formula  case  functional  remark  reaction energy of the conversion [eV]
clean (-111)-oriented slab of monoclinic HfO2  reaction Hf* + MoF6(g) → [1 Mo in Hf's place, with 2 F adsorbed]* + HfF4(g) at a top Hf atom (originally bonded to 6 O), cell area 1.31 nm²  ωB97M-V//r²SCAN+rVV10  not checked against measurements  -2.41
bare (110) surface of rutile TiO2  reaction Ti* + 2 BF3(g) → [2 B in Ti's place, with 2 F adsorbed]* + TiF4(g) at a top Ti atom (originally bonded to 5 O), cell area 1.15 nm²  r²SCAN+rVV10  not checked against measurements; sensitive to the slab's thickness; the new atom lies far from the old one's site  -1.25
pristine MgO(100) surface  reaction Mg* + In(CH3)3(g) → [1 In in Mg's place, with 1 CH3 adsorbed]* + Mg(CH3)2(g) at a top Mg atom (originally bonded to 5 O), cell area 1.41 nm²  rev-vdW-DF2//r²SCAN+rVV10  not checked against measurements  2.24
bare (010) face of beta-phase Ga2O3  reaction Ga* + SiBr4(g) → [1 Si in Ga's place, with 1 Br adsorbed]* + GaBr3(g) at a top Ga atom (originally bonded to 3 O), cell area 1.37 nm²  RPBE//r²SCAN+rVV10  not checked against measurements; the surface is metastable, as it has a lower form  -4.09
amorphous Al2O3 at zero adsorbate coverage  reaction Al* + BBr3(g) → [1 B in Al's place]* + AlBr3(g) at a top Al atom (originally bonded to 3 O), cell area 1.11 nm²  rev-vdW-DF2//r²SCAN+rVV10  not checked against measurements; one patch of a glass that a learned potential made  -1.68
clean (10-10) facet of wurtzite-structure ZnO  reaction Zn* + GaCl3(g) → [1 Ga in Zn's place, with 1 Cl adsorbed]* + ZnCl2(g) at a top Zn atom (originally bonded to 3 O), cell area 1.34 nm²  r²SCAN+rVV10  not checked against measurements  -1.34
clean (-111)-oriented slab of monoclinic ZrO2  reaction Zr* + SnCl4(g) → [1 Sn in Zr's place]* + ZrCl4(g) at a top Zr atom (originally bonded to 6 O), cell area 1.33 nm²  ωB97M-V//r²SCAN+rVV10  not checked against measurements  2.07
pristine CoO(100) surface  reaction Co* + NbF5(g) → [1 Nb in Co's place, with 3 F adsorbed]* + CoF2(g) at a top Co atom (originally bonded to 5 O), cell area 1.42 nm²  HSE06-D3(BJ)//r²SCAN+rVV10  not checked against measurements  0.31